Crystal; Space group; Theory; Electron effective mass m* [m_e]
sodium silver rhodium bromide (Na2AgRhBr6); R3; r²SCAN+rVV10; 1.30